Formula, Symmetry, Case, Method, Remark, Result
amorphous In-Ga oxide (In:Ga = 2:1), -, "O atom (bonded to 3 In; 2.76 Å from the defect) (the lower in coupling of 2 such) at an O vacancy holding one H (charge +1; as H on metal; the missing O was bonded to 2 In and 1 Ga; nearest metals Ga at 1.9 Å, In at 2.1 Å, In at 2.2 Å, In at 3.4 Å and In at 3.6 Å)", LAK on r2SCAN geometries, such values missed their lab check; a learned potential made the glass, quadrupole coupling C_Q of ¹⁷O 2.33 MHz
"the aqueous oxidation of the Si-Si bond of SiH(OH)-Si on an edge of a ten-atom cage cut from silicon and capped with H, as on a (100) face (a cluster model of silicon) by H2O2 with F⁻", -, "3 further explicit waters, etchant at 1 mol/L, its parts already together, multistep oxidation", ωB97M-V/C-PCM//B3LYP-D4, this method missed its lab check, "Gibbs energy barrier at 25 °C (largest rise from the reactants or any minimum reached first) 58.8 kJ/mol; log10 of the Eyring rate per bond in s⁻¹ (25 °C, 1 mol/L of preassociated etchant) 2.5"
Pmc2₁ MgZnO2 with an Mo-for-Mg substitution level of 3.12% (6.6×10²⁰ cm⁻³), -, "ordered alloy, periodic array of neutral dopants, at the undoped r2SCAN lattice, site symmetry 1, no spin-orbit coupling", TASK on r2SCAN geometries, "not checked against measurements; another form is close in energy, and other methods may prefer it; dopant states pin the Fermi level, so the carrier count is an estimate", mean energy of the lowest minority-spin Mo d level in the conduction band (above the valence band edge) 6.03 eV; bottom of the lowest minority-spin Mo d level in the conduction band (above the valence band edge) 5.89 eV; top of the lowest minority-spin Mo d level in the conduction band (above the valence band edge) 6.20 eV; filling of the lowest minority-spin Mo d level in the conduction band 0.0 %; share on Mo of the lowest minority-spin Mo d level in the conduction band 71 %
tungsten disilicide, "I4/mmm, tetragonal", Sb diffusing interstitially, r²SCAN, -, magnetic moment of Sb (in the lowest state) 0 μB; relaxation volume (in the lowest state) 28.9 Å³; shortest Sb-W distance (in the lowest state) 2.69 Å; shortest Sb-Si distance (in the lowest state) 2.74 Å
reaction Ru(hfac)2(CO)2* → Ru(hfac)(CO)2* + hfac* on Ru(0001) precovered with 0.6 hfac per nm², -, "1.59 nm² cell, hfac: hexafluoroacetylacetonate", rev-vdW-DF2, this method missed its lab check on clean surfaces' barriers; an adsorbed state may be short-lived; DFT didn't follow the whole path, activation barrier from the adsorbed reactant 0.99 eV
O vacancy near the GeO2/Ge(001) interface (model 2), -, "1.5 Å into the Ge from interface 1, total charge 0, reaction: Ge-Ge + H2 → Ge-H + H-Ge", HSE06 + transition-state theory with a kT/h prefactor, one path at one site in one model; not checked against measurements, log10 of the zero-point-corrected forward rate per second (at 125 °C) -19.2; log10 of the zero-point-corrected forward rate per second (at 400 °C) -5.9
aqueous oxidation of the Si-B bond of Si(OH)3-BH3⁻ (a cluster model of boron-doped silicon) by H2O2, -, "3 further explicit waters, etchant at 1 mol/L, an alternative to the lowest path found, multistep oxidation", ωB97M-V/SMD//B3LYP-D4, this method missed its lab check, Gibbs energy barrier at 25 °C (largest rise from the reactants or any minimum reached first) 150.2 kJ/mol
amorphous Ga-Zn oxide (Ga:Zn = 1:5), -, "Zn atom (bonded to 4 O; to 5 O without the defect; 2.35 Å from the defect) at an O vacancy (charge 0; the missing O was bonded to 4 Zn; nearest metals Zn at 1.6 Å, Zn at 1.7 Å, Zn at 1.9 Å, Zn at 2.4 Å and Zn at 3.1 Å)", r²SCAN, such values missed their lab check; a learned potential made the glass, quadrupole coupling C_Q of ⁶⁷Zn 18.5 MHz; field-gradient asymmetry η 0.13
amorphous In-Zn mixed oxide with a molar In-to-Zn ratio of 5:1, -, "O atom (neighbours Zn at 1.99 Å (which has 4 O), In at 2.11 Å (6 O), In at 2.12 Å (5 O); 3.23 Å from the defect) at an O vacancy (charge 0; the missing O was bonded to 3 In and 1 Zn; nearest metals In at 2.0 Å, In at 2.2 Å, In at 2.5 Å, Zn at 3.3 Å and In at 3.5 Å)", LAK with a full core hole on r2SCAN geometries, such values missed their lab check; a learned potential made the glass; it may ionize in a larger cell, shift of the onset of the O K-edge absorption (relative to the same atom without the defect) -0.33 eV; shift of the centroid of the O K-edge absorption (relative to the same atom without the defect) 0.30 eV
Hf_Ga defect near the interface between amorphous HfO2 and the amorphous InGa3Zn2O8 beneath it, -, "0.7 Å into the amorphous InGa3Zn2O8 from interface 2, at a site bonded to 4 O", HISS, one site in one model; shallow levels aren't counted, stable charge across the gap of amorphous InGa3Zn2O8 1 e
"one V atom on free-standing monolayer h-BN with a 21.8° tilt boundary of pentagons and heptagons, with N-N bonds", -, at its deepest site, r2SCAN+rVV10, -, height above the sheet's mid-plane -1.95 Å; Bader charge of V 1.06 e; Hirshfeld moment of V 2.91 μB; net spin moment 3 μB; shortest V-N distance 1.86 Å
titanium nitride, "Fm-3m, cubic", "step B, running along a close-packed row and exposing a triangular microfacet, on the titanium-terminated (111) surface, unreconstructed, one layer high, from the vicinal (221) surface with terraces 8.6 Å wide, lowest-energy edge termination in PBEsol at midway chemical potentials, whose least coordinated atom is Ti with 3 neighbours, with 0.67 more N atoms per period than the crystal and its terraces would have", LDA on rescaled PBEsol geometries, such dipoles came out smaller than the few measured ones, step dipole moment per period (positive if it lowers the work function) 0.379 D
bare zinc-blende ZnS(110), -, "O atom (bonded to S and Zn of the surface; O-surface S 1.51 Å, O-surface Zn 1.96 Å; one of 2 alike) of reacted O3 (split into 3 × O (on S and Zn)), coverage 0.82 per nm²", r2SCAN on r2SCAN+rVV10 geometries, other products may be lower, "Bader charge of O (ground state) -1.30 e; Bader charge of O (with the core hole, counting its charge) -0.76 e; adsorbate's gain of Bader electrons with the core hole (which overstates the charge transfer) 0.30; range of the initial-state O 1s shifts over the like atoms (highest less lowest) 0.08 eV"
monoclinic zirconia, -, "Nb_Zr–Si_Zr center, charge -1, spin 1, about C1 symmetry, nucleus: Zr with 7 O at 2.07 to 2.26 Å, 3.45 Å from the atom with the most spin", r2SCAN on HSE06 geometries, not checked against measurements, quadrupole coupling eQVzz/h of ⁹¹Zr -19.6 MHz
amorphous In-Zn mixed oxide with a molar In-to-Zn ratio of 1:5, -, "O atom (bonded to 1 In and 3 Zn; 3.13 Å from the defect) at interstitial H (charge -1; as H on metal; nearest metals Zn at 1.7 Å, Zn at 1.7 Å, Zn at 1.7 Å, Zn at 3.3 Å and Zn at 3.4 Å)", r²SCAN, "not checked against measurements; a learned potential made the glass; usually not the lowest form at this charge; without the cell's charged background, about 0.2 eV higher per unit of positive charge; with the core hole its sign may differ", initial-state O 1s binding-energy shift (relative to its element's mean in the defect-free film) 0.22 eV; initial-state O 1s binding-energy shift (relative to the same atom without the defect) 0.01 eV
hydroxylated (0001) slab of hexagonal La2O3 bearing 10.0 OH per square nanometer of surface, -, "reaction O-H* + O-ZrCl3* → (O)2ZrCl2* + HCl (later ligand exchange; following O-H* + ZrCl4 → O-ZrCl3* + HCl; the grafted Zr is bonded to one O and two OH of the surface), 1.20 nm² cell", RPBE//r2SCAN+rVV10, not checked against measurements, "reaction energy (to the separated products, at the best site found) 1.20 eV"
the reaction Ni(dmap)2* + H* → Ni(dmap)* + Hdmap* on Ni/Si-terminated NiSi(111), -, "Hdmap: 1-dimethylamino-2-propanol, dmap: 1-dimethylamino-2-propoxide", RPBE//rev-vdW-DF2, this method puts whole depositions too far uphill, reaction energy (each species adsorbed separately) 0.18 eV
pre-reaction complex of the gas-phase protonolysis WOCl4 + HN(CH3)2 → WO(N(CH3)2)Cl3 + HCl, -, singlet, PBE0-D3(BJ)//ωB97X-D3(BJ), not checked against measurements, enthalpy at 298 K relative to the separated reactants -99.7 kJ/mol
a-Mo45Si30C25, -, melt-quenched, LDA on PBEsol geometries, some light atoms bonded to each other; a learned potential made the glass, density of states at the Fermi level 0.48 states/(eV atom)
MgZnO2 (Pmc21) with Cl on 6.25% of the O sites (2.6×10²¹ cm⁻³), -, "ordered alloy, periodic array of neutral dopants, site beside 2 Mg and 2 Zn, at the undoped r2SCAN lattice, site symmetry m", r²SCAN, "the same calculation in HSE06 missed its lab check; another form is close in energy, and other methods may prefer it", change from spin-orbit coupling in the optical effective mass (undoped host with as many electrons in rigid bands) 0.0 %
a-In–Ga–Zn–O with cation ratio In:Ga:Zn = 2:1:3, -, "O atom (neighbours Ga at 1.89 Å (which has 4 O), Zn at 2.07 Å (5 O), Zn at 2.09 Å (4 O), In at 2.20 Å (6 O)), defect-free, quenched sample 5, 1 eV broadening, energy scale calibrated to ZnO's measured peak", r2SCAN with half a core hole, such values missed their lab check; a learned potential made the glass, onset of the O K-edge absorption (where the cross-section reaches 0.25 Mb) 532.40 eV; centroid of the O K-edge absorption (over 528 to 548 eV) 538.95 eV; peak energy of the O K-edge absorption (1st of 2 peaks) 534.6 eV; peak energy of the O K-edge absorption (2nd of 2 peaks) 537.5 eV
OH-terminated amorphous InGaZnO4 (6.9 OH nm⁻²), -, "surface Ga atom (bonded to 3 O, and to N of the adsorbate; 1.1 Å below the adsorbate-free surface's top heavy atom) beside reacted SiH2(NEt2)2 (turned into C8H23N2Si (with H from the slab, on Ga and O)), coverage 0.43 per nm²", HSE06 ΔSCF on r2SCAN+rVV10 geometries, "its lab check passed, but had no case like this; one small patch, and a learned potential made the glass; the surface is metastable, as it has a lower form; its calibration, in a metal, may not carry over; other products may be lower", "core-level Ga 2p3/2 binding energy (from the vacuum level of the adsorbate-free surface, calibrated to one measured line) 1122.29 eV"
TiAl3, I4/mmm, "D022 structure, in tension along [001], other stresses relaxed", r²SCAN, -, "lowest phonon frequency (over a small supercell's wavevectors without the translations, negative if imaginary, at 15% tensile strain) 2.09 THz; lowest phonon frequency (over a small supercell's wavevectors without the translations, negative if imaginary, at 20% tensile strain) 0.39 THz"
the reaction Mo(C6H6)2(g) + 9 CH3OH(g) → Mo(s) + 9 CO(g) + 12 CH4(g), -, -, optB88-vdW//rev-vdW-DF2, "this method missed its lab check, putting depositions too far uphill", electronic reaction energy -0.80 eV; reaction free energy with each gas at 1 bar (200 °C) -9.48 eV; reaction free energy with each gas at 1 bar (300 °C) -11.03 eV; reaction free energy with each gas at 1 bar (400 °C) -12.57 eV